First-principles data

We ran r²SCAN on neutral Cu in an interstitial position in rhombohedral BGaP2 (R3m) (+1% biaxial strain in the (0001) plane (cubic {111}), 28-atom supercell) and found that its maximum atom-resolved spin moment is 0.054 μB.

When a neutral Al self-interstitial in AlN (aluminum nitride) (biaxially strained by +1% in the (0001) plane, cell of 36 atoms) is calculated with PBEsol, the maximum atom-resolved spin moment is 0.033 μB.